First-principles data

Crystal, System, Functional, Remark, Newly formed Hf–O bond distance in the final state [Å]
hydroxylated monoclinic HfO2 (-111) with terminal and bridging OH densities of 2.3 and 2.3 nm⁻² respectively, "reaction OH* + H2O2 → OOH* + H2O (surface group's replacement), 1.31 nm² cell", r²SCAN+rVV10, the reference surface relaxed to a lower form; the surface rearranged as it relaxed, 2.20